- the gas-phase dissociation AsH2(CF3) → AsH(CF3) + H: PBE0-D3(BJ)//ωB97X-D3(BJ) (remark: not checked against measurements) bond strength (BDE, 0 K) 3.04 eV
- the gas-phase dissociation HfCpMe2 → HfCpMe + CH3: CCSD(T)//ωB97X-D3(BJ) (remark: not checked against measurements) bond strength (BDE, 0 K) 3.08 eV